Compound & Space group & Method & Oxygen 2p occupation number per atom & Occupied O 2p band center relative to the valence band maximum [eV] \\
\hline
LiSb(BO3)2 & P21/c & r²SCAN & 5.0 & -2.86 \\